At the rev-vdW-DF2 level, substitutional Zr on one Si site 3.1 Å below the Si-terminated PtSi(011) surface (axes b < a < c) shows a z(Zr) − z(top atoms of clean surface) of -2.62 Å, a displacement Δr of Zr from its nominal lattice site of 0.52 Å, a Zr–Pt nearest-neighbour distance of 2.58 Å, a Zr–Si nearest-neighbour distance of 3.03 Å, a Bader effective charge of Zr of 1.76 e and a maximum relaxation distance of any host atom of 0.71 Å.
At the rev-vdW-DF2 level, Zr in place of one Si atom 3.3 Å below the Ni/Si-terminated NiSi(010) surface (axes b < a < c) (remark: metastable, as a structure with a displaced host atom lies lower) shows a z(Zr) − z(top atoms of clean surface) of -3.05 Å, a displacement Δr of Zr from its nominal lattice site of 0.47 Å, a Zr–Ni nearest-neighbour distance of 2.51 Å, a Zr–Si nearest-neighbour distance of 2.76 Å, a Bader effective charge of Zr of 1.47 e and a maximum relaxation distance of any host atom of 0.78 Å.
According to rev-vdW-DF2, Zr in place of one Si atom 4.5 Å below the Mo/Si-terminated tetragonal MoSi2(110) surface has a z(Zr) − z(top atoms of clean surface) of -4.44 Å, a displacement Δr of Zr from its nominal lattice site of 0.12 Å, a Zr–Mo nearest-neighbour distance of 2.68 Å, a Zr–Si nearest-neighbour distance of 2.69 Å, a Bader effective charge of Zr of 1.25 e and a maximum relaxation distance of any host atom of 0.19 Å.
According to rev-vdW-DF2, zirconium replacing one tantalum atom 0.9 Å below the nitrogen-terminated (10-11) face of ε-phase TaN has a z(Zr) − z(top atoms of clean surface) of -0.74 Å, a displacement Δr of Zr from its nominal lattice site of 0.15 Å, a Zr–N nearest-neighbour distance of 2.11 Å, a Zr–Ta nearest-neighbour distance of 2.99 Å, a Bader effective charge of Zr of 1.67 e and a maximum relaxation distance of any host atom of 0.17 Å.